Relaxed structures from a DFT study of interstitial N at the Si core of the 90° Shockley partial in SiC (F-43m)

They can include metastable forms and reference structures, such as a clean host or a free molecule. Learned potentials proposed many of the starting structures, and made any amorphous part.

The defect in the dipole's cell (C288NSi288, charge +1), relaxed in r2SCAN:
577
Lattice="15.0888 -15.1411 0.0158 16.9147 15.1411 -0.0209 0 0 12.3218" pbc="T T T"
C 15.71 -12.926 0.013
Si 17.454 -12.279 0.017
C 12.054 -10.416 0.012
C 17.393 -10.394 0.011
Si 13.835 -9.778 0.011
C 8.443 -7.884 0.017
C 13.823 -7.883 0.006
Si 15.607 -7.253 0.005
C 20.928 -5.377 0.005
Si 22.701 -4.784 0.021
Si 6.601 -4.708 0.012
C 22.755 -2.9 0.022
C 27.848 -2.919 0.007
C 6.533 -2.812 0.006
Si 2.882 -2.195 0.014
C 2.631 -0.306 0.037
Si 0.814 0.324 0.006
Si 6.075 0.436 0.043
C 27.269 2.156 0.006
C 5.861 2.29 -0.003
Si 29.043 2.828 -0.005
C 18.152 4.734 -0.002
C 23.549 4.681 0.028
C 12.856 4.754 0
Si 25.351 5.327 0.005
Si 14.625 5.374 -0.002
Si 19.95 5.354 0.003
C 9.34 7.239 -0.003
C 14.633 7.251 0.003
C 19.966 7.253 0.002
Si 11.104 7.85 0.017
Si 16.4 7.887 -0.002
Si 21.755 7.883 0.007
C 11.083 9.712 0.046
C 16.365 9.774 -0.005
C 21.733 9.787 -0.003
Si 12.829 10.354 0.004
Si 18.13 10.409 -0.007
C 18.038 12.3 -0.013
Si 14.473 12.906 -0.017
Si 23.545 2.755 0.064
Si 24.526 -2.324 0.169
N 9.352 0.045 0.195
C 25.059 -0.501 0.605
C 26.593 -0.495 1.316
C 13.053 -12.937 1.548
C 20.026 -10.354 1.539
C 11.131 -7.889 1.548
C 16.491 -7.883 1.545
C 21.775 -7.876 1.539
Si 12.93 -7.255 1.547
Si 23.547 -7.29 1.549
Si 18.259 -7.245 1.545
C 12.966 -5.352 1.544
C 18.293 -5.366 1.541
C 7.547 -5.307 1.55
Si 9.364 -4.678 1.518
Si 14.773 -4.73 1.542
Si 20.067 -4.749 1.544
C 20.151 -2.867 1.536
C 14.88 -2.837 1.54
C 9.396 -2.748 1.464
Si 16.699 -2.204 1.534
Si 11.314 -2.149 1.506
C 22.174 -0.381 1.487
C 11.688 -0.27 1.532
C 16.937 -0.318 1.52
Si 13.48 0.337 1.54
Si 18.764 0.312 1.494
Si 30.175 0.311 1.512
C 3.259 2.235 1.541
C 13.636 2.222 1.534
C 18.959 2.2 1.524
C 8.388 2.359 1.528
Si 20.795 2.804 1.531
Si 4.968 2.927 1.536
Si 10.2 2.922 1.527
Si 15.422 2.851 1.534
C 15.49 4.736 1.538
C 20.845 4.708 1.541
C 26.244 4.664 1.539
C 10.206 4.772 1.535
Si 6.691 5.414 1.515
Si 11.983 5.373 1.541
Si 17.273 5.368 1.538
C 22.666 7.249 1.55
C 17.29 7.259 1.539
Si 13.746 7.869 1.545
Si 19.071 7.89 1.54
C 13.714 9.746 1.547
C 19.044 9.789 1.536
Si 15.463 10.393 1.536
Si 20.824 10.43 1.537
C 15.374 12.279 1.524
Si 17.112 12.929 1.525
C 16.893 14.821 1.52
Si 14.812 -12.295 1.553
C 14.738 -10.406 1.55
Si 11.131 -9.807 1.553
Si 16.503 -9.768 1.55
Si 7.543 -7.24 1.56
C 23.544 -5.445 1.557
Si 25.294 -4.838 1.623
C 3.836 -2.807 1.558
Si 21.927 -2.271 1.551
Si 26.968 -2.331 1.554
Si 5.624 -2.15 1.569
C 5.371 -0.247 1.613
Si 3.481 0.353 1.567
Si 8.523 0.564 1.551
Si 26.269 2.725 1.552
Si 22.653 5.325 1.567
C 11.984 7.235 1.554
C 25.266 -2.996 1.713
C 24.385 2.106 1.656
Si 23.923 0.232 1.868
Si 8.584 -2.143 3.047
C 9.08 -0.297 3.04
C 29.282 -0.338 3.012
Si 21.343 0.269 3.016
Si 27.403 0.263 2.963
C 15.713 -12.926 3.092
Si 17.457 -12.281 3.1
C 12.051 -10.424 3.089
C 17.393 -10.399 3.091
Si 13.832 -9.783 3.088
Si 19.143 -9.749 3.089
C 8.442 -7.888 3.097
C 13.824 -7.888 3.085
C 19.13 -7.881 3.085
Si 15.607 -7.255 3.084
Si 20.893 -7.266 3.082
Si 10.237 -7.239 3.086
C 15.647 -5.366 3.08
C 20.904 -5.412 3.083
C 10.257 -5.31 3.075
Si 22.671 -4.843 3.09
Si 6.65 -4.652 3.097
Si 12.079 -4.704 3.08
Si 17.432 -4.733 3.08
C 22.679 -3.018 3.087
C 27.851 -2.905 3.101
C 12.155 -2.799 3.078
C 17.537 -2.846 3.074
C 6.646 -2.674 3.1
Si 2.87 -2.198 3.092
Si 14.021 -2.194 3.078
Si 19.328 -2.221 3.073
C 2.633 -0.305 3.089
C 14.277 -0.309 3.089
C 19.549 -0.334 3.051
Si 0.823 0.324 3.072
Si 16.099 0.324 3.072
Si 10.877 0.356 3.083
C 11.004 2.237 3.066
C 16.28 2.211 3.071
C 21.658 2.156 3.094
C 27.244 2.162 3.065
C 5.804 2.368 3.089
Si 18.085 2.841 3.068
Si 29.032 2.817 3.061
Si 12.789 2.857 3.074
Si 7.541 3 3.076
C 12.841 4.734 3.081
C 18.156 4.735 3.075
C 23.546 4.679 3.128
C 7.568 4.831 3.063
Si 25.352 5.323 3.087
Si 9.339 5.403 3.077
Si 14.617 5.363 3.079
Si 19.955 5.356 3.08
C 14.627 7.243 3.083
C 9.338 7.252 3.08
C 19.976 7.263 3.079
Si 11.108 7.847 3.101
Si 16.396 7.882 3.079
Si 21.77 7.9 3.085
C 11.092 9.698 3.127
C 16.361 9.77 3.076
C 21.762 9.827 3.078
Si 12.828 10.357 3.093
Si 18.125 10.406 3.074
C 18.03 12.297 3.065
Si 14.467 12.915 3.056
Si 6.002 0.523 3.238
Si 23.533 2.755 3.185
Si 24.36 -2.348 3.266
C 23.848 -0.514 3.73
C 22.308 -0.501 4.401
Si 8.086 0.525 4.354
C 26.738 -0.382 4.548
C 13.037 -12.94 4.623
Si 14.804 -12.3 4.63
C 14.733 -10.41 4.63
C 20.022 -10.354 4.64
Si 11.15 -9.785 4.63
Si 16.499 -9.771 4.63
C 11.141 -7.878 4.624
C 16.488 -7.886 4.626
C 21.774 -7.867 4.628
Si 12.935 -7.25 4.622
Si 23.546 -7.279 4.638
Si 7.543 -7.24 4.638
Si 18.256 -7.249 4.624
C 12.972 -5.352 4.615
C 18.288 -5.372 4.621
C 23.546 -5.427 4.643
C 7.549 -5.306 4.636
Si 20.061 -4.762 4.621
Si 9.366 -4.677 4.63
Si 14.776 -4.73 4.618
C 20.138 -2.89 4.617
C 3.808 -2.832 4.627
C 14.885 -2.841 4.612
C 9.402 -2.747 4.631
Si 21.91 -2.327 4.609
Si 26.963 -2.273 4.631
Si 5.573 -2.151 4.636
Si 11.298 -2.161 4.642
Si 16.7 -2.204 4.612
C 16.935 -0.318 4.608
Si 13.442 0.34 4.636
Si 18.743 0.316 4.595
Si 30.153 0.308 4.571
C 3.245 2.232 4.631
C 13.633 2.22 4.614
C 18.947 2.205 4.612
C 8.425 2.335 4.58
Si 15.423 2.848 4.612
Si 20.775 2.819 4.618
Si 26.34 2.804 4.638
Si 4.959 2.923 4.64
Si 10.189 2.911 4.608
C 15.49 4.734 4.617
C 20.838 4.719 4.625
C 26.28 4.709 4.622
C 10.211 4.77 4.61
Si 22.647 5.337 4.648
Si 6.687 5.422 4.612
Si 11.983 5.373 4.625
Si 17.274 5.365 4.617
C 11.986 7.236 4.637
C 17.288 7.255 4.618
C 22.664 7.256 4.631
Si 13.748 7.867 4.626
Si 19.069 7.884 4.62
C 13.717 9.741 4.627
C 19.037 9.779 4.614
Si 15.463 10.395 4.615
Si 20.814 10.418 4.616
C 15.372 12.285 4.602
Si 17.112 12.93 4.603
C 16.892 14.823 4.585
Si 25.303 -4.825 4.682
C 25.281 -2.975 4.738
C 5.163 -0.282 4.691
C 11.581 -0.273 4.677
Si 3.413 0.339 4.653
C 24.558 2.14 4.741
Si 24.991 0.258 4.953
C 7.8 -0.289 6.012
Si 21.517 0.26 6.044
C 12.199 -2.828 6.149
Si 8.318 -2.15 6.107
Si 19.34 -2.218 6.148
C 14.301 -0.316 6.148
C 19.637 -0.336 6.095
C 29.366 -0.34 6.129
Si 16.1 0.324 6.142
Si 27.57 0.262 6.082
C 21.691 2.158 6.135
Si 7.576 2.949 6.129
C 7.572 4.8 6.14
C 18.032 12.297 6.148
Si 14.473 12.907 6.144
C 15.703 -12.927 6.174
Si 17.446 -12.281 6.179
C 12.055 -10.418 6.172
C 17.39 -10.394 6.173
Si 13.835 -9.78 6.171
Si 19.138 -9.732 6.17
C 8.444 -7.885 6.178
C 13.824 -7.884 6.165
C 19.134 -7.862 6.166
Si 15.607 -7.254 6.165
Si 10.243 -7.249 6.165
Si 20.902 -7.244 6.166
C 15.646 -5.363 6.16
C 20.927 -5.374 6.167
C 10.276 -5.336 6.152
Si 22.701 -4.783 6.182
Si 6.599 -4.702 6.174
Si 12.094 -4.721 6.156
Si 17.433 -4.731 6.16
C 22.755 -2.899 6.183
C 27.848 -2.917 6.168
C 6.523 -2.807 6.171
C 17.54 -2.843 6.153
Si 2.872 -2.198 6.176
Si 14.039 -2.2 6.152
C 2.611 -0.31 6.196
Si 0.806 0.322 6.167
Si 6.028 0.366 6.2
C 16.278 2.212 6.152
C 27.269 2.156 6.167
C 5.864 2.262 6.159
C 11.07 2.347 6.152
Si 18.081 2.844 6.151
Si 23.545 2.755 6.225
Si 29.043 2.827 6.156
Si 12.826 2.9 6.156
C 18.152 4.734 6.159
C 23.549 4.681 6.189
C 12.865 4.764 6.163
Si 25.352 5.327 6.166
Si 9.34 5.394 6.151
Si 14.63 5.379 6.161
Si 19.95 5.354 6.164
C 9.339 7.245 6.158
C 14.636 7.255 6.165
C 19.966 7.252 6.163
Si 11.104 7.854 6.179
Si 16.401 7.887 6.159
Si 21.755 7.884 6.168
C 11.083 9.715 6.207
C 16.364 9.774 6.157
C 21.731 9.787 6.159
Si 12.829 10.355 6.165
Si 18.127 10.407 6.155
Si 24.526 -2.323 6.33
Si 10.92 0.501 6.28
C 25.06 -0.5 6.767
Si 8.825 0.509 7.329
C 26.594 -0.495 7.477
C 9.416 -2.741 7.609
C 22.174 -0.381 7.647
C 8.446 2.32 7.641
C 13.052 -12.937 7.71
Si 14.811 -12.295 7.715
C 14.737 -10.406 7.712
C 20.024 -10.358 7.697
Si 11.132 -9.809 7.713
Si 16.501 -9.768 7.712
C 11.132 -7.892 7.707
C 16.49 -7.882 7.707
C 21.773 -7.875 7.702
Si 12.931 -7.258 7.706
Si 23.545 -7.289 7.711
Si 7.546 -7.236 7.72
Si 18.258 -7.244 7.706
C 12.97 -5.358 7.701
C 18.291 -5.364 7.702
C 23.543 -5.444 7.719
C 7.552 -5.3 7.708
Si 9.371 -4.672 7.668
Si 14.775 -4.732 7.701
Si 20.067 -4.748 7.706
C 20.15 -2.865 7.697
C 3.825 -2.817 7.72
C 14.886 -2.839 7.696
Si 21.927 -2.27 7.712
Si 26.968 -2.33 7.715
Si 5.605 -2.15 7.733
Si 11.347 -2.158 7.673
Si 16.703 -2.203 7.692
C 11.769 -0.302 7.719
C 16.948 -0.317 7.674
Si 3.464 0.345 7.728
Si 13.515 0.328 7.702
Si 18.769 0.313 7.651
Si 30.177 0.311 7.676
C 3.251 2.231 7.699
C 13.649 2.219 7.694
C 18.962 2.201 7.684
Si 26.269 2.724 7.713
Si 20.797 2.805 7.692
Si 4.965 2.917 7.683
Si 15.429 2.851 7.695
Si 10.2 2.951 7.685
C 15.495 4.737 7.7
C 20.846 4.71 7.702
C 26.244 4.664 7.7
C 10.217 4.796 7.699
Si 22.654 5.327 7.728
Si 6.689 5.414 7.676
Si 11.989 5.383 7.703
Si 17.276 5.369 7.699
C 11.988 7.243 7.716
C 17.29 7.259 7.7
C 22.668 7.251 7.71
Si 13.748 7.874 7.706
Si 19.071 7.889 7.701
C 13.715 9.749 7.709
C 19.041 9.786 7.697
Si 15.464 10.395 7.697
Si 20.82 10.426 7.698
C 15.374 12.28 7.686
Si 17.112 12.929 7.688
C 16.896 14.821 7.687
Si 25.293 -4.837 7.785
C 5.305 -0.262 7.776
C 24.385 2.106 7.817
C 25.266 -2.995 7.875
Si 23.922 0.232 8.028
C 9.129 -0.286 9.037
Si 27.404 0.263 9.125
Si 19.143 -9.75 9.246
C 13.823 -7.888 9.247
C 19.129 -7.881 9.245
Si 15.606 -7.255 9.246
Si 20.893 -7.267 9.244
Si 10.239 -7.24 9.243
C 15.646 -5.365 9.242
C 20.903 -5.412 9.246
C 10.263 -5.313 9.227
Si 12.087 -4.713 9.238
Si 17.432 -4.731 9.242
C 22.678 -3.018 9.248
C 12.177 -2.816 9.236
C 17.536 -2.844 9.236
Si 14.038 -2.194 9.237
Si 19.328 -2.22 9.235
Si 8.613 -2.116 9.181
C 14.328 -0.312 9.243
C 19.549 -0.333 9.213
C 29.282 -0.337 9.175
Si 0.829 0.324 9.243
Si 10.901 0.346 9.221
Si 16.124 0.324 9.231
Si 21.343 0.27 9.177
C 11.016 2.235 9.214
C 16.288 2.213 9.232
C 27.244 2.162 9.226
C 5.806 2.365 9.232
Si 18.09 2.843 9.23
Si 29.032 2.817 9.224
Si 12.794 2.856 9.23
Si 7.562 2.962 9.179
C 12.845 4.734 9.24
C 18.159 4.736 9.237
C 7.574 4.809 9.209
Si 25.352 5.324 9.248
Si 9.34 5.403 9.233
Si 14.619 5.364 9.239
Si 19.957 5.358 9.242
C 14.629 7.244 9.244
C 9.337 7.253 9.243
C 19.978 7.265 9.24
Si 16.397 7.883 9.24
Si 21.772 7.903 9.246
C 16.362 9.771 9.237
C 21.766 9.829 9.237
Si 18.126 10.406 9.235
C 18.031 12.297 9.228
Si 14.468 12.916 9.218
C 15.714 -12.926 9.256
Si 17.459 -12.283 9.259
C 12.051 -10.424 9.251
C 17.393 -10.4 9.253
Si 13.832 -9.783 9.25
C 8.443 -7.887 9.257
Si 22.67 -4.843 9.252
Si 6.656 -4.644 9.254
C 27.851 -2.904 9.263
C 6.654 -2.668 9.253
Si 2.872 -2.199 9.255
C 2.643 -0.305 9.268
Si 5.991 0.513 9.341
C 21.659 2.157 9.255
Si 23.534 2.756 9.346
C 23.546 4.68 9.289
Si 11.107 7.848 9.261
C 11.092 9.699 9.289
Si 12.828 10.358 9.254
Si 24.359 -2.348 9.427
C 23.847 -0.514 9.891
Si 8.071 0.526 10.278
C 22.307 -0.501 10.563
C 26.736 -0.382 10.709
Si 30.154 0.308 10.734
C 8.419 2.307 10.715
Si 10.183 2.893 10.748
C 13.039 -12.94 10.786
Si 14.806 -12.3 10.793
C 14.733 -10.409 10.792
C 20.026 -10.352 10.796
Si 11.149 -9.784 10.792
Si 16.5 -9.771 10.791
C 11.141 -7.876 10.785
C 16.487 -7.885 10.787
C 21.777 -7.876 10.785
Si 12.935 -7.25 10.785
Si 23.547 -7.281 10.798
Si 7.545 -7.238 10.798
Si 18.256 -7.249 10.785
C 12.972 -5.353 10.78
C 18.287 -5.372 10.783
C 23.545 -5.428 10.805
C 7.554 -5.304 10.793
Si 20.06 -4.762 10.783
Si 25.302 -4.826 10.843
Si 9.376 -4.681 10.778
Si 14.776 -4.73 10.781
C 20.137 -2.89 10.779
C 3.821 -2.824 10.787
C 9.427 -2.755 10.768
C 14.887 -2.839 10.778
Si 21.909 -2.327 10.77
Si 26.962 -2.273 10.793
Si 5.594 -2.153 10.794
Si 11.324 -2.167 10.788
Si 16.702 -2.202 10.777
C 11.67 -0.287 10.778
C 16.942 -0.316 10.776
Si 3.445 0.342 10.826
Si 13.487 0.334 10.771
Si 18.746 0.317 10.76
C 3.255 2.231 10.791
C 13.638 2.22 10.773
C 18.949 2.206 10.775
Si 15.426 2.849 10.772
Si 20.776 2.819 10.78
Si 26.34 2.805 10.799
Si 4.965 2.929 10.78
C 15.492 4.735 10.779
C 20.839 4.72 10.787
C 26.279 4.709 10.783
C 10.209 4.758 10.767
Si 22.648 5.338 10.81
Si 6.694 5.41 10.759
Si 11.98 5.367 10.781
Si 17.275 5.366 10.778
C 11.985 7.232 10.797
C 17.29 7.257 10.779
C 22.665 7.258 10.791
Si 13.747 7.865 10.785
Si 19.071 7.887 10.78
C 13.717 9.739 10.787
C 19.041 9.783 10.775
Si 15.464 10.395 10.776
Si 20.82 10.422 10.776
C 15.373 12.285 10.764
Si 17.113 12.931 10.765
C 16.894 14.823 10.751
C 25.28 -2.975 10.9
C 5.234 -0.271 10.872
C 24.558 2.14 10.902
Si 24.99 0.258 11.114
C 8.015 -0.35 11.999
Si 8.345 -2.214 12.245
Si 21.516 0.26 12.207
Si 27.569 0.262 12.243
Si 19.142 -9.732 12.328
C 19.135 -7.863 12.326
Si 10.242 -7.246 12.327
Si 20.904 -7.247 12.324
C 15.645 -5.362 12.324
C 10.272 -5.332 12.315
Si 12.091 -4.718 12.32
Si 17.433 -4.731 12.322
C 12.194 -2.822 12.315
C 17.54 -2.843 12.318
Si 14.037 -2.197 12.317
Si 19.339 -2.218 12.311
C 14.295 -0.312 12.318
C 19.636 -0.337 12.26
C 29.364 -0.341 12.289
Si 16.097 0.324 12.309
Si 10.976 0.459 12.298
C 16.276 2.212 12.315
C 21.69 2.158 12.297
C 11.048 2.305 12.303
Si 18.08 2.844 12.313
Si 7.575 2.947 12.264
Si 12.814 2.89 12.313
C 7.577 4.793 12.296
Si 9.343 5.387 12.305
